DFT results

## barium copper manganese telluride (BaCuMnTe3) (Cmcm, orthorhombic)
r2SCAN+rVV10 results
minimum copper–tellurium bond distance d_min: 2.59 Å
minimum manganese–tellurium bond distance d_min: 2.86 Å
minimum barium–tellurium bond distance d_min: 3.51 Å

## Sr4SnSbO (Cmcm)
r2SCAN+rVV10 results
minimum strontium–oxygen bond distance d_min: 2.50 Å
minimum strontium–antimony bond distance d_min: 3.34 Å
minimum strontium–tin bond distance d_min: 3.39 Å

## sodium iron oxide (NaFe2O3) (P21/m, monoclinic)
r2SCAN+U results
minimum iron–oxygen bond distance d_min: 1.95 Å
minimum sodium–oxygen bond distance d_min: 2.36 Å

## C18H14F4I2N4 (C2/m, monoclinic)
r2SCAN+rVV10 results
minimum carbon–hydrogen bond distance d_min: 1.08 Å
minimum carbon–fluorine bond distance d_min: 1.34 Å
minimum carbon–nitrogen bond distance d_min: 1.34 Å
dNN(C–C): 1.39 Å
minimum carbon–iodine bond distance d_min: 2.08 Å